Calculated properties

PET-MAD-S 1.6 (machine-learned potential) gives Ta2AgF12 [#2] (remark: doubtful: it includes the strain energy of another functional's geometry) a ΔE_f of -3.04 eV/atom.
PBEsol gives ScFeSi [#139] a ΔE_f of -0.72 eV/atom.
LDA gives MgYAgAu [#139] a ΔE_f of -0.53 eV/atom.
PBEsol gives In4Sc2Ag5Pd [#107] a ΔE_f of -0.24 eV/atom.
optPBE-vdW gives Sr4IrPt3Si4 [#121] (remark: doubtful: it includes the strain energy of another functional's geometry) a ΔE_f of -0.70 eV/atom.
MACE-MPA-0 (machine-learned potential) gives Hf3CoSi3 [C2/m] a ΔE_f of -0.85 eV/atom.
HSE06 gives FePt2Zn [#123] (remark: doubtful: it includes the strain energy of another functional's geometry) a ΔE_f of -0.61 eV/atom.
PBEsol predicts that Mn2Rh3Si [Cmmm] has a ΔE_f of -0.42 eV/atom.
SG4 predicts that Ba3Rh3CuIr2Sn6 [#22] (remark: doubtful: it includes the strain energy of another functional's geometry) has a ΔE_f of -0.48 eV/atom.
r2SCAN gives AuAg2In [I4/mmm] a ΔE_f of -0.12 eV/atom.
BEEF-vdW gives Sn6SiO8 [#216] a ΔE_f of -1.65 eV/atom.
vdW-DF3-opt1 predicts that RbPdF6 [#166] (remark: doubtful: it includes the strain energy of another functional's geometry) has a ΔE_f of -1.69 eV/atom.